Simulation summary

Ca7MgF16 (space group Fm-3m)
functional: PBE0
density ρ: 3.20 g/cm3
ΔE vs. competing phases: 39 meV per atom

cubic inverse perovskite Ca3GeO
functional: r²SCAN
density ρ: 3.33 g/cm3
ΔE vs. competing phases: -20 meV per atom
E_coh per atom: 4.34 eV/atom

Ca2PtN2 (space group No. 139), neutral missing N atom (v_N), μ_N at the N-rich limit
functional: r2SCAN+rVV10
formation energy E_f: 1.67 eV

W2NCl9 (space group No. 14), Li interstitial defect (Li_i)
functional: the study of a defect (r2SCAN+rVV10, against HSE06's band edges, with one trapped carrier's self-interaction removed)
defect formation energy at mid-gap under the most favorable growth conditions: -0.44 eV
formation energy of the interstitial with the Fermi level at midgap, referenced to the pure element: -3.75 eV

Ba4CdSn11O16 (space group Pm)
functional: r2SCAN, without spin-orbit coupling, averaged at 300 K, over all directions
average effective mass of holes: 1.02 m0

Y6WO12 (space group R-3)
functional: HSE
ΔH_f: -3.46 eV/atom
experiment: formation enthalpy -6694 kJ/mol

Pd4CuSb (space group No. 65)
functional: r²SCAN
average volume per atom: 15.3 Å^3/atom

Ho5InTe4 (space group No. 87)
functional: r2SCAN+rVV10
ΔH_f: -1.35 eV/atom

Ag2In2TeS3 (space group C2)
functional: the study of doping limits (r2SCAN, against HSE06's band edges)
n-type doping limit (E_CBM − E_F): -0.10 eV
p-type pinning energy relative to the VBM: 0.28 eV

spinel MnSc2S4
functional: r²SCAN
lowest antisite pair formation energy: 1.09 eV

La2Pd5Ge2 (space group No. 123), (001) face
functional: RPBE
energy of hydrogen adsorption with the revised Perdew–Burke–Ernzerhof (RPBE) functional: -0.34 eV
energy of sulfur adsorption with the revised Perdew–Burke–Ernzerhof (RPBE) functional: -2.065 eV
DFT-RPBE ΔΔE_ads(H − S): 1.72 eV

Nd2O2S (space group P-3m1)
functional: HSE
remark: 4f moments left out
magnetic moment per atom: 0.00 μB per atom

PrSn3 (space group Pm-3m), interstitial H
functional: r2SCAN+rVV10
remark: 4f moments left out
single-atom hydrogen binding energy in the host: -0.61 eV
volume change on inserting one H atom: 4.8 Å3
change in total cell magnetisation on addition of one hydrogen atom: 0.00 μB

Ni3Sn4 (space group No. 12), (001) face
functional: r²SCAN
r2SCAN E_ads(H2O, molecular): -0.36 eV

orthorhombic LaGaO3, (120) face
functional: r²SCAN
surface energy γ: 1.30 J/m²

Pb3(BO3)2 (space group No. 2)
functional: r2SCAN+rVV10
average volume per atom: 14.3 Å^3/atom